RPBE on r2SCAN geometries run on Ru (P6₃/mmc), Ag replacing Ru at the I_1 fault, (0001) plane, (remark: not checked against measurements; the reference site may not be converged) finished: segregation energy (on the site nearest the fault plane, negative if bound) = -0.434 eV
PBEsol on r2SCAN geometries run on CSi (F4̄3m), As_Si at the (110) APB, after a lateral shift from the ideal structure, charge state +1 (remark: not checked against measurements) finished: segregation energy (on the site nearest the fault plane, negative if bound) = -0.915 eV
RPBE on r2SCAN geometries run on Rh (Fm-3m), Zr on Rh's site at the intrinsic stacking fault on (111) (remark: not checked against measurements) finished: segregation energy (on the site nearest the fault plane, negative if bound) = -0.184 eV
RPBE on r2SCAN geometries run on Nb (Im3̄m), substitutional La solute on the Nb site at a coherent (112) twin boundary, after a lateral shift from the ideal structure (remark: not checked against measurements) finished: segregation energy (on the site nearest the fault plane, negative if bound) = -0.116 eV
DFT (r2SCAN) run on GaN (F4̄3m), N-site Bi at the (111) ISF, in the q = 0 charge state (remark: not checked against measurements) finished: segregation energy (on the site nearest the fault plane, negative if bound) = 0.118 eV, segregation energy (on the lowest site near the fault, negative if bound) = -0.036 eV, change in the fault energy per 1% of sites (estimated for a dilute random solution) = 2.1 mJ/m²
HSE06 on r2SCAN geometries (VASP) run on AsGa (F4̄3m), Zn_Ga at the (110) APB, after a lateral shift from the ideal structure, charge state -1 (remark: not checked against measurements) finished: segregation energy (on the site nearest the fault plane, negative if bound) = 0.270 eV, segregation energy (on the lowest site near the fault, negative if bound) = -0.054 eV
RPBE on r2SCAN geometries run on Cu (Fm-3m), Al on Cu's site at the coherent twin boundary on (111) (remark: not checked against measurements) finished: segregation energy (on the site nearest the fault plane, negative if bound) = -0.035 eV
DFT (r2SCAN) run on GaSb (F4̄3m), substitutional Zr solute on the Ga site at a coherent (111) twin boundary, rotational twin, defect charge q = +1 (remark: not checked against measurements) finished: segregation energy (on the site nearest the fault plane, negative if bound, from the side of the polar fault on which the guest's energy is lower) = -0.102 eV
HSE06 on r2SCAN geometries (VASP) run on Si (Fd3̄m), substitutional Bi solute on the Si site at a coherent (111) twin boundary, in the q = +1 charge state (remark: not checked against measurements) finished: segregation energy (on the site nearest the fault plane, negative if bound) = -0.063 eV
r2SCAN+rVV10 on rescaled rev-vdW-DF2 geometries run on W in place of one Si atom 2.6 Å below the Si-terminated MnP-type RhSi(011) surface, axes b < a < c (remark: the same calculation in rev-vdW-DF2 missed its lab check on pure metals; a whole plane shifted sideways, so it may depend on the slab's size; reference state: a whole plane shifted sideways, so it may depend on the slab's size) finished: segregation energy (from the like site 4.2 Å deep, negative if this site is favored) = -0.62 eV
r2SCAN+rVV10 on rescaled rev-vdW-DF2 geometries run on substitutional Ag on the Si site 0.6 Å below the Ni-terminated δ-Ni₂Si(100) surface, shortest axis b, longest axis c (remark: the same calculation in rev-vdW-DF2 missed its lab check on pure metals) finished: segregation energy (from the like site 3.5 Å deep, negative if this site is favored) = -0.36 eV
RPBE on rescaled r2SCAN geometries (VASP) run on Au (Fm3̄m), Au-site Ca at the (111) ISF (remark: not checked against measurements) finished: segregation energy (on the site nearest the fault plane, negative if bound) = -0.043 eV
BEEF-vdW on rescaled rev-vdW-DF2 geometries run on single As-for-Si substitution in the terminating Si plane of IrSi(011), shortest axis b, longest axis c (remark: the same calculation in rev-vdW-DF2 missed its lab check on pure metals; reference state: a whole plane shifted sideways, so it may depend on the slab's size) finished: segregation energy (from the like site 4.5 Å deep, negative if this site is favored) = -1.04 eV
DFT (r2SCAN) run on AlN (P6₃mc), Sb_Al at the PSF on the (112̄0) plane, shift vector 1/2[11̄01], supercell charge 0 (remark: not checked against measurements) finished: segregation energy (on the site nearest the fault plane, negative if bound) = -1.582 eV
PBEsol on r2SCAN geometries run on C (Fd-3m), Ga on C's site at the coherent twin boundary on (111), charge 0, with its carrier, as in a heavily doped crystal (remark: not checked against measurements) finished: segregation energy (on the site nearest the fault plane, negative if bound) = -0.360 eV
RPBE on r2SCAN geometries run on W (Im-3m), Se on W's site at the top of the slip by 1/2[11-1] on (112) (remark: not checked against measurements) finished: segregation energy (on the site nearest the fault plane, negative if bound) = -1.501 eV
HSE06 on r2SCAN geometries (VASP) run on BP (F-43m), S on P's site at the coherent twin boundary on (111), a rotation twin, charge +1 (remark: not checked against measurements; uncertain by about 0.005 eV from the potential step across the fault) finished: segregation energy (on the site nearest the fault plane, negative if bound, from the side of the polar fault on which the guest's energy is lower) = 0.056 eV, segregation energy (on the lowest site near the fault, negative if bound, from the side of the polar fault on which the guest's energy is lower) = -0.003 eV
RPBE on rescaled rev-vdW-DF2 geometries run on B in place of one Mo atom 3.1 Å below the Si-terminated tetragonal MoSi2(112) surface, B relaxes off the site (remark: the same calculation in rev-vdW-DF2 missed its lab check on pure metals; a host atom moved far off its site; metastable, as the impurity lies lower away from the site; reference state: metastable, as the impurity lies lower away from the site) finished: segregation energy (from the like site 5.0 Å deep, negative if this site is favored) = -1.39 eV
PBEsol on r2SCAN geometries run on RuAl (Pm-3m), Pd on Ru's site at the antiphase boundary on (110), with a shift of 1/2[1-11], after sliding sideways from the ideal structure (remark: not checked against measurements) finished: segregation energy (on the site nearest the fault plane, negative if bound) = 0.576 eV, segregation energy (on the lowest site near the fault, negative if bound) = -0.017 eV
HSE06 on r2SCAN geometries (VASP) run on GaP (F4̄3m), interstitial H atom at a coherent twin interface on the (111) plane, rotational twin, defect charge q = +1 (remark: not checked against measurements; uncertain by about 0.005 eV from the potential step across the fault) finished: segregation energy (on the lowest site in the fault, negative if bound, from the side of the polar fault on which the guest's energy is lower) = -0.039 eV
RPBE on rescaled rev-vdW-DF2 geometries run on Ti_Si in ScSi(010) (Sc-terminated, site depth 2.1 Å), axes c < a < b, Ti relaxes off the site (remark: the same calculation in rev-vdW-DF2 missed its lab check on pure metals; a host atom moved far off its site; reference state: run without spin, though it may be magnetic) finished: segregation energy (from the like site 5.4 Å deep, negative if this site is favored) = -0.23 eV
PBEsol on r2SCAN geometries run on AsIn (F4̄3m), substitutional As solute on the In site at a coherent (111) twin boundary, rotational twin, defect charge q = 0 (remark: not checked against measurements) finished: segregation energy (on the site nearest the fault plane, negative if bound) = -0.019 eV, segregation energy (on the lowest site near the fault, negative if bound) = -0.051 eV
RPBE on r2SCAN geometries run on Ag (Fm3̄m), aluminum on the silver sublattice at the γ_us configuration for (111) slip by 1/6[112̄] (remark: not checked against measurements) finished: segregation energy (on the site nearest the fault plane, negative if bound) = 0.001 eV, segregation energy (on the lowest site near the fault, negative if bound) = 0.004 eV
r2SCAN (VASP) run on Al (Fm3̄m), Al-site Pb at the (111) ISF (remark: not checked against measurements) finished: segregation energy (on the site nearest the fault plane, negative if bound) = -0.121 eV